## gas-phase dissociation In(NHMe)3 → In(NHMe)2 + NHMe
CCSD(T)//ωB97X-D3(BJ) results
remark: not checked against measurements
bond dissociation energy at 0 K: 2.74 eV

## gas-phase dissociation Ru(CO)(tBu-dad) → Ru(tBu-dad) + CO, tBu-dad: 1,4-di-tert-butyl-1,4-diazabutadiene
B2GP-PLYP-D3(BJ)//ωB97X-D3(BJ) results
remark: not checked against measurements; a ground state's spin is unsure
bond dissociation energy at 0 K: 2.86 eV

## gas-phase dissociation Hf(OMe)4(thf) → Hf(OMe)4 + THF, thf: tetrahydrofuran
PBE0-D3(BJ)//ωB97X-D3(BJ) results
remark: not checked against measurements
bond dissociation energy at 0 K: 0.47 eV

## gas-phase dissociation InCl(OtBu) → In(OtBu) + Cl
CCSD(T)//ωB97X-D3(BJ) results
remark: not checked against measurements
bond dissociation energy at 0 K: 1.96 eV